Formula & Space group & Case & Functional & Remark & Result \\
\hline
HfSiO4 & I41/amd & F on O's site next to F on O's site, charge +1, spin 1/2, about C2 symmetry, nucleus: F with 1 Si at 1.79 Å and 2 Hf at 2.22 to 2.35 Å, part of the defect, 1.79 Å from the atom with the most spin, mean of 2 alike & r2SCAN on HSE06 geometries & this charge is never the stable one & Voronoi spin population of the atom 0.109 electrons \\
hexagonal La2O3 & P-3m1, trigonal & Si_La-N_O pair, charge +1, spin 1/2, on the O site with 6 La at a mean 2.73 Å, about Cs symmetry, nucleus: La with 6 O at 2.37 to 2.68 Å and 1 N at 2.69 Å, 2.69 Å from the atom with the most spin, mean of 2 alike & r2SCAN on HSE06 geometries & this charge is never the stable one & Voronoi spin population of the atom -0.002 electrons \\
HfZrO4 & Pc & Si on Hf's site next to Sr on Hf's site, polar orthorhombic phase, Hf and Zr in alternate (001) planes, charge -1, spin 1/2, about C1 symmetry, nucleus: Si with 4 O at 1.66 to 1.68 Å, part of the defect, 3.02 Å from the atom with the most spin & DD-PBE0 on HSE06 geometries & this charge is never the stable one & Voronoi spin population of the atom -0.002 electrons \\
m-HfO2 & - & Nb_Hf-Ba_Hf pair, charge 0, spin 1/2, about C1 symmetry, nucleus: Hf with 7 O at 2.00 to 2.77 Å, 2.77 Å from the atom with the most spin & r2SCAN on HSE06 geometries & this charge is never the stable one & Voronoi spin population of the atom -0.009 electrons \\
AlN (aluminum nitride) & - & V_N-Hf_Al pair, charge +1, spin 1/2, about Cs symmetry, nucleus: Hf with 4 N at 2.04 to 2.88 Å, part of the defect and with the most spin & PBEsol on HSE06 geometries & - & Voronoi spin population of the atom 0.330 electrons \\
quartz (SiO2) & P3_221, trigonal & Ga_Si-Al_Si pair, charge -1, spin 1/2, about C1 symmetry, nucleus: Si with 4 O at 1.58 to 1.63 Å, 3.67 Å from the atom with the most spin & DD-PBE0 on HSE06 geometries & - & Voronoi spin population of the atom 0.000 electrons \\
4H-SiC & - & Ta_i, 4H polytype, charge +2, spin 1/2, about Cs symmetry, nucleus: Ta with 6 C at 2.03 to 2.50 Å and 5 Si at 2.26 to 2.51 Å, part of the defect and with the most spin & PBEsol on HSE06 geometries & - & Voronoi spin population of the atom 0.317 electrons \\
diamond-cubic Ge & Fd-3m & As on Ge's site next to a vacancy of Ge, at the measured lattice, charge 0, spin 1/2, about Cs symmetry, nucleus: Ge with 4 Ge at 2.44 to 2.47 Å, 4.19 Å from the atom with the most spin, mean of 2 alike & DD-PBE0 on HSE06 geometries & probably depends on the cell's size; sensitive to the k-mesh & Voronoi spin population of the atom 0.034 electrons \\
beta-Si3N4 & - & Rh_i, charge +2, spin 1/2, about Ci symmetry, nucleus: Si with 4 N at 1.70 to 1.78 Å, 2.84 Å from the atom with the most spin, mean of 2 alike & DD-PBE0 on HSE06 geometries & - & Voronoi spin population of the atom -0.001 electrons \\
Si & - & Ag_Si, charge +1, spin 1, about Cs symmetry, nucleus: Si with 4 Si at 2.35 to 2.36 Å, 3.75 Å from the atom with the most spin, mean of 2 alike & DFT-HSE06 & the ground state is unsure & Voronoi spin population of the atom 0.035 electrons; Ns↑ − Ns↓ in the atom's PAW sphere 0.002 electrons; p-projected spin magnetization within the atom's PAW sphere 0.014 electrons; d-projected spin magnetization within the atom's PAW sphere 0.001 electrons \\
m-ZrO2 & - & Ga_Zr-F_O pair, charge +1, spin 1/2, on the O site with 3 Zr at a mean 2.09 Å, about C1 symmetry, nucleus: F with 2 Zr at 2.10 to 2.12 Å and 1 Ga at 2.40 Å, part of the defect, 2.78 Å from the atom with the most spin & PBEsol on HSE06 geometries & a lower, rearranged state exists & Voronoi spin population of the atom 0.000 electrons \\
InP (indium phosphide) & - & P_In, charge +1, spin 1/2, about C3v symmetry, nucleus: P with 3 In at 2.56 to 2.57 Å and 1 P at 2.61 Å, with the most spin & DFT-HSE06 & its structure isn't quite that of the measured centre & Voronoi spin population of the atom 0.366 electrons; Ns↑ − Ns↓ in the atom's PAW sphere 0.038 electrons; p-projected spin magnetization within the atom's PAW sphere 0.176 electrons; d-projected spin magnetization within the atom's PAW sphere 0.002 electrons \\
zircon (ZrSiO4) & - & V_O-La_Zr pair, charge -2, spin 1/2, about Cs symmetry, nucleus: Si with 3 O at 1.69 to 1.72 Å, 3.03 Å from the atom with the most spin & DFT-HSE06 & - & Voronoi spin population of the atom 0.100 electrons; Ns↑ − Ns↓ in the atom's PAW sphere 0.013 electrons; p-projected spin magnetization within the atom's PAW sphere 0.008 electrons; d-projected spin magnetization within the atom's PAW sphere 0.010 electrons \\
β-Ga2O3 & C2/m & Bi on Ga's site, charge +1, spin 1/2, on the Ga site with 6 O at a mean 2.00 Å, about Cs symmetry, nucleus: O with 3 Ga at 1.89 to 2.13 Å and 1 Bi at 2.20 Å, 2.2 Å from the atom with the most spin & r2SCAN on HSE06 geometries & - & Voronoi spin population of the atom 0.100 electrons \\
cubic Y2O3 & Ia-3 & F on O's site next to Hf on Y's site, charge -1, spin 1/2, on the Y site with 6 O at a mean 2.28 Å, about C1 symmetry, nucleus: Y with 6 O at 2.24 to 2.39 Å, 3.77 Å from the atom with the most spin & r2SCAN on HSE06 geometries & - & Voronoi spin population of the atom 0.144 electrons \\
C & Fd-3m, cubic & V_C-Al_C pair, charge -2, spin 1/2, about C2h symmetry, nucleus: C with 4 C at 1.53 to 1.55 Å, 2.44 Å from the atom with the most spin, mean of 4 alike & r2SCAN on HSE06 geometries & - & Voronoi spin population of the atom 0.014 electrons \\